DFT results

Compound	Case	Theory	Remark	Result
free-standing (010) slab of polar orthorhombic (Pca21) HfO2 with 2 cation layers	polar c axis, 2 O replaced with F (2 F per O) on each face of a 26 Å² surface cell	r²SCAN+rVV10	not checked against measurements; it may have no barrier to the lower form; only metastable; the k-mesh can miss a band edge	electron affinity (from the bulk band edge, mean of both faces) 5.02 eV
free-standing (010) slab of polar orthorhombic (Pca21) Hf0.5Zr0.5O2 with 4 cation layers	2 H2O adsorbed for every 27 Å² of each face, alternately stacked Hf and Zr planes, polar direction parallel to c	HSE06 on r²SCAN+rVV10 geometries	not checked against measurements; sensitive to the arrangement of H; the k-mesh can miss a band edge	electron affinity (mean of both faces) 2.28 eV